Calculated properties

Formula, Symmetry, Method, net magnetization [μ_B/atom]
TlAgZn₂O₄, "R-3m, no. 166", r2SCAN meta-GGA, 0.00